DFT results

Within RPBE, 5-atom Pt cluster on the Cu(111) surface (lowest-lying isomer found, unreacted with the support) (remark: the same calculation in r2SCAN+rVV10 missed its lab check; a larger cell may hold a lower, longer shape) is found to have an energy gain per atom on clustering of isolated adatoms (positive if clustering is favourable) of 0.43 eV, a reaction energy for cluster(N) → cluster(N−1) + isolated adatom, all adsorbed of 0.74 eV, a formation energy per atom relative to the bulk metal of 0.57 eV, an average binding energy per atom of the supported cluster, free-atom reference (positive = bound) of 4.26 eV and a fragmentation energy into adsorbed clusters of 3 and 2 atoms of 0.73 eV. The mean line of the regular Ga atoms inside the amorphous InGaZnO4 in a stack of a-HfO2/a-InGaZnO4 stack was studied in HSE06 ΔSCF (remark: one small model of the interface), where its EB(Ga 2p, solid, from a-InGaZnO4 VBM) − EB(Ga 2p, GaCl3 gas, from E_vac) equals -11.14 eV. the reaction Te(SH)2(g) + e⁻ → Te(SH)⁺(g) + SH(g) + 2e⁻ was studied in PBE0-D3(BJ)//ωB97X-D3(BJ) (remark: not checked against measurements; a ground state's spin is unsure), where its thermochemical reaction threshold ΔE(0 K) equals 10.72 eV. Within PW6B95-D3(BJ)//ωB97X-D3(BJ), gaseous Mo(HCOO)(OH)Br2 (remark: the singlet is spin-contaminated, so the true gap may be twice this) is found to have a S–T gap (E_singlet − E_triplet) of 33.3 kJ/mol.